DFT results

Formula	Space group	System	Method	Remark	Result
Pt3S2Se4	P3m1	neutral vacant Pt site (site 3 of 3), 36-atom cell, from the pure elements	rev-vdW-DF2	-	formation energy E_f 3.10 eV
LaSi2TaO8	I-4m2	-	PBEsol	-	lowest ω_opt(Γ) (< 0 if imaginary) 101.2 1/cm
iron phosphorus trisulfide	-	nanosheet	vdW-DF2	-	net magnetization 0.80 Bohr magnetons per atom
Ta2W2GeSi7	Imm2	neutral vacant Si site (site 3 of 7), 24-atom cell, from the pure elements	LDA	doubtful: it includes the strain energy of another functional's geometry	formation energy E_f 3.14 eV
HfCl4	P-1	neutral Hf vacancy, 30-atom cell	r2SCAN+rVV10	-	calculated widest band gap in the vicinity of the Fermi level 2.087 eV; calculated energy gap between occupied and unoccupied states 1.526 eV
boron nitride	-	thin film exposing the (110) face, about 9 Å thick	PBE	-	calculated band gap 2.30 eV
tungsten trioxide	P4/mmm	neutral W self-interstitial, under -1% of biaxial strain in the (001) plane, 32-atom cell, W-rich	PBE	doubtful: it includes the strain energy of another functional's geometry	formation energy E_f 3.49 eV
Ca4In4Sb3As	R3m	-	PET-OMAD-S (machine-learned potential)	-	Debye characteristic temperature from elastic data 255.3 K